Calculated properties

At the r2SCAN + spin-orbit coupling level, electrons in KHC₃O₂ (P2₁/c, No. 14) (remark: The electrons are so heavy that they may hop rather than move in bands, which the calculation assumes) shows a Seebeck coefficient (1e+18 cm⁻³ doping, 900 K) of -789 μV/K, a Seebeck coefficient (1e+19 cm⁻³ doping, 900 K) of -590 μV/K, a Seebeck coefficient (1e+20 cm⁻³ doping, 900 K) of -391 μV/K and a Seebeck coefficient (1e+21 cm⁻³ doping, 900 K) of -186 μV/K. According to r2SCAN + spin-orbit coupling, electrons in O9 Sr4 Ta2 (P6₃/m, No. 176) has a Seebeck coefficient (1e+18 cm⁻³ doping, 900 K) of -696 μV/K, a Seebeck coefficient (1e+19 cm⁻³ doping, 900 K) of -498 μV/K, a Seebeck coefficient (1e+20 cm⁻³ doping, 900 K) of -303 μV/K and a Seebeck coefficient (1e+21 cm⁻³ doping, 900 K) of -125 μV/K. According to r2SCAN + spin-orbit coupling, holes in Au1 Ba1 La1 S3 (Cmcm, No. 63) has a Seebeck coefficient (1e+18 cm⁻³ doping, 900 K) of 732 μV/K, a Seebeck coefficient (1e+19 cm⁻³ doping, 900 K) of 534 μV/K, a Seebeck coefficient (1e+20 cm⁻³ doping, 900 K) of 340 μV/K and a Seebeck coefficient (1e+21 cm⁻³ doping, 900 K) of 173 μV/K. At the r2SCAN + spin-orbit coupling level, electrons in LN-type ZnTiO₃ shows a Seebeck coefficient (1e+18 cm⁻³ doping, 900 K) of -898 μV/K, a Seebeck coefficient (1e+19 cm⁻³ doping, 900 K) of -700 μV/K, a Seebeck coefficient (1e+20 cm⁻³ doping, 900 K) of -501 μV/K and a Seebeck coefficient (1e+21 cm⁻³ doping, 900 K) of -302 μV/K.